Calculated properties

Crystal & Space group & Case & Method & Remark & E(0/+1) - E_VBM [eV] & E_CBM - E(0/+1) [eV] \\
\hline
BaSb2B2O7 & R32 & Sb-on-Ba antisite (SbBa) & r²SCAN with HSE06 band edges & further charges may be stable & 2.34 & 1.24 \\